Computed values

| compound | space group | case | functional | near-Fermi-level density of states (DOS, window half-width ≈ 0.4 eV) [states/eV per atom] |
|---|---|---|---|---|
| AlIr3V2 | P4/mmm | Cd(Al), sublattice concentration 1/4 | HSE12s | 0.625 |